Computed values

[TASK] B19 TiAu (space group Pmma), -0.75% uniaxial strain along [010]: magnetic moment = 0.76 μB per atom
[r2SCAN meta-GGA] Ru-Rh-Co compound Ru4Rh3Co (space group Pm), +1.6% biaxial strain in the (001) plane, other dimensions held: magnetic moment = 0.32 μB per atom
[DFT-LDA] Mn2GeCl6 (space group C2/m), spins up-down-up-down: magnetic moment = 0.00 μB per atom
[DFT (PBEsol)] Fe6CoSi (iron cobalt silicide) (space group P4/mmm), +0.5% biaxial strain in the (110) plane: magnetic moment = 1.76 μB per atom